{"compound": "Li8Ge", "space_group": "I4/mmm", "method": "PBEsol", "lowest optical-branch frequency at the BZ center (negative for an imaginary mode) [1/cm]": 112.3}